Crystal, Space group, Case, Functional, Remark, Result
cubic TaC, "Fm-3m, cubic", "bound P–vacancy pair, with the vacancy on the C site,, phosphorus with 6 Ta in its first coordination shell", r2SCAN, "rough, from a coarse k-mesh", relaxation volume 10.2 Å^3
the reaction H2O* + I* → HI* + OH* on Mo(321) precovered with 6.3 I per nm², -, 1.11 nm² cell, optB88-vdW//rev-vdW-DF2, the same calculation in rev-vdW-DF2 missed its lab check on clean surfaces' barriers, "transition-state energy relative to the separately adsorbed reactants 1.49 eV; E_TS(covered) − E_TS(clean), both relative to the gas phase 1.72 eV"
reaction Pt(CH3)3(Cp)* + H* → Pt(CH3)2(Cp)* + CH4* on Pt(111), -, -, RPBE//rev-vdW-DF2, "this method puts whole depositions too far uphill; an adsorbate's ring lies on the surface, and has nearly left its metal", ΔE of reaction with adsorbates at infinite separation -1.64 eV
hexagonal Ti5Si3, "P6_3/mcm, hexagonal", "bound B–vacancy pair, with the vacancy on the Si site,", r2SCAN, not checked against measurements, common logarithm of the vacancy content per matrix atom that puts half of the B in B–vacancy complexes at 100 °C -25.6; common logarithm of the vacancy content per matrix atom that puts half of the B in B–vacancy complexes at 400 °C -14.8; common logarithm of the vacancy content per matrix atom that puts half of the B in B–vacancy complexes at 800 °C -9.8